First-principles data

| compound | symmetry | functional | remark | result |
|---|---|---|---|---|
| Fe$_{2}$ThGeC | No. 99 | r2SCAN | - | volume 16.8 Å³/atom |
| Ti$_{2}$MgSe$_{4}$ | No. 227 | r2SCAN | - | density 4.47 g/cm³; energy above competing phases 53 meV/atom; cohesive energy 4.37 eV/atom; states at Fermi level 0.50 per eV per atom |
| Ga$_{4}$In$_{2}$O$_{9}$ | No. 165 | r2SCAN | - | volume 10.6 Å³/atom |
| TiO$_{2}$H | No. 62 | r2SCAN+U | - | largest atomic moment 0.66 μB; magnetisation 0.00 T; lead of parallel spins over the best other order -16 meV per magnetic atom |
| LiNaS | No. 189 | r2SCAN+rVV10 | - | bulk modulus 41 GPa |
| GaYO$_{2}$ | No. 59 | r2SCAN | - | theoretical band gap 0.00 eV |
| LiMg2CoFeS5 | P1 | r2SCAN | - | volume 20.6 Å³/atom |
| BiSi$_{2}$O$_{4}$ | No. 5 | r2SCAN+rVV10 | the magnetic order is undecided | net moment 0.02 μB/atom |
| Cr$_{9}$Hf | No. 123 | r2SCAN+rVV10 | - | energy of formation 0.06 eV/atom |
| TiIn2Sn | P2/m | r2SCAN | - | volume 22.5 Å³/atom |
| MnSi$_{2}$ | No. 123 | r2SCAN | - | volume that the moments add 0.28 %; magnetic deformation 0.43 % |
| Ru$_{16}$TaSi$_{15}$ | No. 225 | r2SCAN | - | volume 12.6 Å³/atom |
| AlPS$_{4}$ | No. 23 | HSE06 | - | theoretical least direct gap 3.75 eV |
| La3NbS5 | P63/mcm | r2SCAN+rVV10 | - | largest atomic moment 1.13 μB; magnetisation 0.00 T; size of the spin polarisation at Fermi level 0.00 %; lead of parallel spins over the best other order -24 meV per magnetic atom |
| (1 0 0) orthorhombic CoMnSi surface | - | r2SCAN | - | surface energy 2.19 J/m2 |
| (1 1 2) Al$_{2}$Os$_{4}$WTa surface | No. 123 | r2SCAN | - | work function 4.83 eV |